C bound to the Nb vacancy in NbSi2 in P6_222 (C next to 4 Si) was studied in RPBE on rescaled r2SCAN geometries (remark: not checked against measurements), where its binding energy Eb between the vacancy and the C interstitial (zero-point vibrations omitted, positive if binding is favourable) equals 0.93 eV and its trapping energy of interstitial carbon at the vacancy (positive if trapping is favourable, including r2SCAN zero-point energy) equals 0.92 eV.
C trapped at a vacancy of N in WN in Pm-3m (C next to 4 W) was studied in r2SCAN+rVV10 on rescaled r2SCAN geometries (remark: not checked against measurements), where its binding energy Eb between the vacancy and the C interstitial (zero-point vibrations omitted, positive if binding is favourable) equals 1.13 eV and its trapping energy of interstitial carbon at the vacancy (positive if trapping is favourable, including r2SCAN zero-point energy) equals 1.12 eV.